| Formula | Space group | Functional | Result |
|---|---|---|---|
| Rb₂SnAs₂ | Ibam | PBE | magnetic moment 0.0 Bohr magnetons per atom |
| NaInS₂ | R3̄m | r2SCAN+rVV10 | density 4.06 g cm⁻³; E_hull (compound itself excluded from the hull) -81 meV atom⁻¹; energy of cohesion 3.60 eV/atom |
| YIrC | P2₁3 | r2SCAN | theoretical band gap 0.0 eV |
| rucklidgeite (PbBi₂Te₄) | - | optB86b-vdW | atomic volume 34 Å³/atom |